Simulation summary

formula; space group; theory; result
Pr(HSeO3)(SeO3); Pca21; r2SCAN+rVV10; average volume per atom 13.8 A^3/atom
Rh3PtB2; Pm; r²SCAN; "C11 269 GPa; C12 218 GPa; C13 239 GPa; C22 325 GPa; C23 197 GPa; C33 366 GPa"
Na2CmF6; P-3; r²SCAN; "abs(ms) on Cm (SOC) 5.35 μB; total ms (with SOC) 5.79 μB per formula unit"
Ga2O(PO4); P-1; r²SCAN; "oxygen 2p occupation number per atom 5.0; DOS-weighted average of E − E_VBM over occupied O 2p states -3.60 eV"
ScVB4; P6/mmm; r²SCAN; "avg. Bader charge (Sc) 1.49 e; avg. Bader charge (V) 1.37 e; avg. Bader charge (B) -0.72 e"
BaMgCu; P-62m; r²SCAN; bulk resistivity times mean free path along the axis where the product is largest 26.1 ×10⁻¹⁶ Ω m²
LuNpO4; R-3m; r2SCAN shifted to the HSE06 gap; "static index of refraction (electronic only) 2.27; ε_inf 5.13; real refractive index (589 nm) 2.37; long-wavelength birefringence 0.096; birefringence Δn at 589 nm 0.077; photon energy at which the direct absorption coefficient reaches 1 μm⁻¹ 2.77 eV"
CuIn2Te4; C2/m; r2SCAN+rVV10; "imaginary part of the interband dielectric function at 3 eV 15; imaginary part of the interband dielectric function at 5 eV 11"
MnPd2; C2/m; r²SCAN; C46 -6.9 GPa
K3CdCl5; I4/mcm; r2SCAN+rVV10 shifted to the HSE06 gap; "index of refraction at 589 nm for light polarized perpendicular to the c-axis 1.66; n (E ∥ c, λ = 589 nm) 1.68"
K3RuO4F; I4/mcm; r²SCAN; "nearest-neighbour Ru–O distance 1.77 angstrom; nearest-neighbour K–F distance 2.64 angstrom; nearest-neighbour K–O distance 2.66 angstrom"
La2Ni2Ga; Immm; r²SCAN; "ħω_p (intraband, unscreened) 3.47 eV; lowest of the three principal unscreened plasma energies 3.37 eV; lowest volume plasmon energy Ep 12.34 eV; −Re(ε)/Im(ε) at a wavelength of 633 nm 0.01; percentage of solar radiation absorbed by an opaque slab 41 %; light transmittance τv of a 10 nm layer 20 %"
CsGd2CuTeS3; Cmcm; r2SCAN+rVV10; theoretical bandgap energy 1.50 eV
Y4Zr3O12; P-1; r²SCAN; average volume per atom 13.2 A^3/atom
Ti5NbIn4; P4/mmm; r²SCAN; "avg. Bader charge (Ti) 0.88 e; avg. Bader charge (Nb) -0.61 e; avg. Bader charge (In) -0.95 e"
Ba2Au5Al5; Amm2; r²SCAN; B0 81 GPa